Computed values

Compound; Case; Method; Remark; Excess energy of the relaxed damaged cell over the undamaged cell [eV]
AlF3; recoiling Al atom, α-AlF3 structure, bonded to 6 F, 176-atom cell at 0 K, kicked along [-0.73 1 -0.27 0.68], 43° from pointing at a bonded neighbour, on a line that passes 0.8 Å from the F atom 3.6 Å ahead, one trajectory after a recoil of 29.7 eV; PBEsol on r2SCAN geometries; not checked against measurements; 6.22